DFT results

Within PBEsol, chalcopyrite zinc silicon phosphide (under biaxial strain of +1% in the (100) plane) is found to have a volume of 18.9 Å³ per atom. Within MACE-MPA-0 (machine-learned potential), Al3NiCoTi (I4/mmm) is found to have a volume of 13.2 Å³ per atom. sodium aurate (Cmcm) was studied in PET-OMat-S (machine-learned potential) (remark: doubtful: it relaxed to a cell whose proportions differ from the given one's by over 8%), where its volume equals 16.0 Å³ per atom. Within LDA, hexagonal Sb2Te (P-3m1) is found to have a volume of 30.8 Å³ per atom.